| compound | symmetry | theory | largest site-resolved magnetic moment [μB] | saturation magnetisation μ_0M_s [T] | absolute value of the spin polarization at EF [%] | ferromagnetic stabilization energy relative to the lowest competing magnetic order [meV per magnetic atom] |
|---|---|---|---|---|---|---|
| hexagonal Mn5Sn | P-62m | DFT-r2SCAN | 3.81 | 0.00 | 0.00 | -82 |